First-principles data

According to r2SCAN+U+rVV10, MoOF3 [Cm] has a net spin moment of 0.00 μB/atom.

According to DFT (r2SCAN), monoclinic Sc₁₇CO₆N₁₀ [C2/m] has an energy relative to the most stable decomposition products of 8 meV atom⁻¹.